WC predicts that Zr2Hf2P (No. 164) has a DOS near EF (about ±0.2 eV) of 0.929 states/eV per atom. DFT (PBEsol) gives V2O3 (Immm) a resistivity ρ at 300 K of 44.7 μΩ cm. In experiments on V2O3 (corundum, R-3c), the resistivity is 400 μΩ cm (300 K, metallic phase, printed as conductivity).